Q: What does r²SCAN+rVV10 give for BaPbHfZrO6 (Pmmm, #47) (remark: doubtful)?
A: The average electron effective mass is 0.65 mₑ.